DFT results

formula; symmetry; case; theory; remark; result
rhombohedral Mo₃Si₄C₇; R3m, No. 160; -; DFT (r2SCAN); -; E_f 0.08 eV atom⁻¹
rhombohedral Zn₂CuBa; R3m, No. 160; -; DFT (r2SCAN); -; "phonon-limited in-plane resistivity ρab at 300 K 21.32 μΩ-cm; phonon-limited resistivity along the c axis at 300 K 103.5 μΩ-cm; electron-phonon mass enhancement parameter λ 0.631; electron mean free path at 300 K 5.125 nm"
GaAlN2; P3m1; -2.4% biaxial strain in the (10-10) plane; BEEF-vdW; -; "E_strained − E_unstrained 16.11 meV atom⁻¹; average in-plane stress (σxx + σyy)/2 (tensile > 0) -9.708 GPa"
monoclinic Hf₄SnO₉; C2, No. 5; -; MACE-MPA-0 (machine-learned potential); -; minimum optical phonon frequency ω_min at the Γ point (imaginary modes negative) -26.40 cm-1
rhombohedral ScY₃O₆; R-3, No. 148; +2% uniaxial strain along [11-20], other dimensions held; DFT-PBEsol; -; computed bandgap 4.48 eV
tetragonal ordered Ba₀.₅Sr₀.₅Cu; P4/mmm, No. 123; -; DFT-PBEsol; -; volume 26.6 A^3/atom
trigonal VTiZrS₆; P3m1, No. 156; -; HSE06+D3(BJ); -; "density of states within about 0.2 eV of the Fermi energy 0.026 states/eV per atom; spin polarization near EF 48.25 %; maximum local spin moment 1.156 μ_B"
K2HgTe; Fm-3m; -; DFT-PBEsol; without LO-TO splitting; ω_max(Γ) 118 cm-1
rhombohedral AlGa₂InSb₄; R3m, No. 160; -; DFT (r2SCAN); -; computed minimum direct band gap 0.286 eV
rhombohedral ordered In₀.₂Ga₀.₈Sb; R3m, No. 160; at 6 GPa; DFT (r2SCAN); without LO-TO splitting; ω_max(Γ) 247 cm-1
orthorhombic PbSnMgTe₃; Imm2, No. 44; -; DFT-PBEsol; -; "GH 25.37 GPa; VRH-averaged elastic modulus E 64.41 GPa; Hill-averaged Poisson ratio 0.269; vL (polycrystal) 3.465 km s⁻¹; transverse acoustic velocity vT in polycrystalline form 1.947 km s⁻¹; elastic-constant Debye temperature TD 206.9 K"
tetragonal AlGaAu₂Ca; I-4m2, No. 119; -; hybrid DFT (HSE06); -; volume 20.6 A^3/atom